Calculated properties

barium nickel rhodium germanide (BaNiRhGe2) [I-4m2, #119]
functional: DFT-r2SCAN
reflectance (450 nm): 41 %
reflectance (550 nm): 43 %
reflectance (633 nm): 55 %
reflectance (650 nm): 57 %

lanthanum gold antimonide (La2AuSb4) [P-4m2, #115]
functional: r2SCAN+rVV10
field gradient Vzz (La): -1.21 ×10²¹ V/m²
field gradient's asymmetry (La): 0.97
quadrupole coupling size (La): 6.03 MHz
highest NQR line (La): 1.16 MHz

sodium manganese neptunium chloride (Na2MnNpCl8) [P2/m, #10]
functional: r2SCAN+U
mean Bader charge (Na): 0.89 e
mean Bader charge (Mn): 1.47 e
mean Bader charge (Np): 2.38 e
mean Bader charge (Cl): -0.70 e

defect chalcopyrite Al2CdTe4
functional: r2SCAN+rVV10 shifted to the HSE06 gap
computed onset above band gap: 0.05 eV
onset of direct absorption at 10 per μm: 3.33 eV
direct absorption at 589 nm: 0.00 per μm
efficiency of an ideal solar cell 0.5 μm thick by direct absorption: 9.8 %

intermetallic Nb2VIr [Ama2, #40]
functional: DFT-r2SCAN
reflectance (450 nm): 62 %
reflectance (550 nm): 67 %
reflectance (633 nm): 66 %
reflectance (650 nm): 66 %

K4PuO5 [P-1]
functional: DFT-r2SCAN
energy of formation: -2.2 eV/atom

silver aluminum sulfide (Ag2AlS3) [Imm2, #44]
functional: DFT-r2SCAN
absorption of a small sphere in water (400 to 700 nm): 3.9 μm²/μm³
absorption of a small sphere in water (700 to 1350 nm): 20 μm²/μm³

titanium molybdenum phosphide (TiMoP) [P-62m, #189]
functional: DFT-r2SCAN
states at the Fermi level per eV per atom of its element (Ti 3d): 0.35
states at the Fermi level per eV per atom of its element (Mo 4d): 0.54
states at the Fermi level per eV per atom of its element (P 3p): 0.074

Ni5P6O22 [P21/c, #14]
functional: r2SCAN+U
nearest neighbours (P–O): 1.49 Å
nearest neighbours (Ni–O): 1.90 Å

C2H8Br3CdN [P21/c, #14]
functional: r2SCAN+rVV10
elastic constant (C46): 0.7 GPa

FrBr2 [I4/mmm]
functional: r2SCAN+rVV10
hole mass (in the ab plane): 8.1 m_e
hole mass (along c): 0.41 m_e

Cs2ClF [R-3m]
functional: r2SCAN+rVV10
energy of formation: -2.6 eV/atom

Zr2Co2Pt [P4/mbm]
functional: DFT-r2SCAN
volume: 16 Å³/atom

intermetallic LaPdAl3 [Pnma, #62]
functional: DFT-r2SCAN
electrons per atom (filled shells, Al 3p): 2.1
band centre from the Fermi level (filled shells, Al 3p): -2.91 eV

iron indium neptunium oxide (FeInNpO6) [P42nm, #102]
functional: r2SCAN+U
site moments (Fe): 4.01 μB
site moments (Np): 1.17 μB

intermetallic Cu5Au [P4/mmm, #123]
functional: DFT-r2SCAN
absorption of a small sphere in water (400 to 700 nm): 27 μm²/μm³
absorption of a small sphere in water (700 to 1350 nm): 1.7 μm²/μm³

ZnNiAl4O8 [R3m]
functional: r2SCAN+U
computed least direct gap: 3.26 eV

intermetallic Fe2Rh4InGa [P4/mmm, #123]
functional: DFT-r2SCAN
remark: metallic, and in good metals electrons carry most of the heat
bulk over shear modulus: 2.34
longitudinal sound speed: 5.54 km/s
transverse sound speed: 2.89 km/s
mean sound speed: 3.23 km/s
Debye temperature: 398 K
minimum lattice thermal conductivity: 1.1 W/(m K)

SrZn(OH)4·H2O [P-1]
functional: DFT-r2SCAN
mean Bader charge (Sr): 1.68 e
mean Bader charge (Zn): 1.31 e
mean Bader charge (O): -1.30 e
mean Bader charge (H): 0.59 e

monetite (CaHPO4) [P1, #1]
functional: DFT-r2SCAN
electron mass (at 10° from [1−11]): 0.52 m_e
electron mass (at 11° from [1−1−1]): 0.55 m_e
electron mass (at 17° from [110]): 0.57 m_e

TaAlGe [F222]
functional: DFT-r2SCAN
mean Bader charge (Ta): 0.21 e
mean Bader charge (Al): 0.83 e
mean Bader charge (Ge): -1.03 e

intermetallic MgMnPt6 [P4/mmm, #123]
functional: DFT-r2SCAN
site moments (Mn): 4.06 μB

mercury chromium oxide (Hg5CrO6) [C2/c, #15]
functional: r2SCAN+U shifted to the HSE06 gap
refractive index at 589 nm (at 18° from a): 2.49
refractive index at 589 nm (at 10° from c): 2.60
refractive index at 589 nm (along b): 2.93

thulium iron carbide (Tm2FeC4) [Ibam, #72]
functional: DFT-r2SCAN
electrons per atom (filled shells, Tm 5d): 1.9
band centre from the Fermi level (filled shells, Tm 5d): -4.06 eV
electrons per atom (filled shells, Fe 3d): 6.8
band centre from the Fermi level (filled shells, Fe 3d): -2.20 eV
electrons per atom (filled shells, C 2p): 3.2
band centre from the Fermi level (filled shells, C 2p): -4.90 eV